Calculations on SnGeTe2 [R3m] with r2SCAN+rVV10 yield a net spin moment of 0.00 μB/atom. With r2SCAN+rVV10, we obtain for LaKSe2 [R-3m] a net spin moment of 0.00 μB/atom. With r2SCAN, we obtain for Nb6Ti3Zr6NaN12S6 [P-62m] a net spin moment of 0.00 μB/atom. Calculations on Li10Sr5Ge4SiO20 [C2] with r2SCAN yield a net spin moment of 0.00 μB/atom. Calculations on RbHf2TaN4 [P63mc] with r2SCAN yield a net spin moment of 0.00 μB/atom. With r2SCAN+rVV10, we obtain for Cd2MgCaS4 [Pc] a net spin moment of 0.00 μB/atom. With r2SCAN+rVV10, we obtain for Ca3SrSe4 [P63mc] a net spin moment of 0.00 μB/atom. Calculations on AlBe3Hg3CuTe8 [P-4] with r2SCAN+rVV10 yield a net spin moment of 0.00 μB/atom. Calculations on Co8FeSc3 [R3m] with r2SCAN yield a net spin moment of 1.10 μB/atom. With r2SCAN, we obtain for Al4GaRu4Ge [Pmma] a net spin moment of 0.00 μB/atom. With r2SCAN+U, we obtain for ilmenite-type manganese titanate a net spin moment of 0.00 μB/atom. With HSEsol, we obtain for InCd3Mg5Se9 [P1] a net spin moment of 0.00 μB/atom. With r2SCAN, we obtain for AgSc23Se24S24 [P1] a net spin moment of 0.00 μB/atom. Calculations on SnGa6ZnCu16B8S32 [P-4] with r2SCANh yield a net spin moment of 0.00 μB/atom. With r2SCAN, we obtain for Co2Fe3Si3 [P63/mcm] a net spin moment of 0.91 μB/atom. Calculations on ZrHf2ScN5 [Cmcm] with r2SCAN yield a net spin moment of 0.00 μB/atom.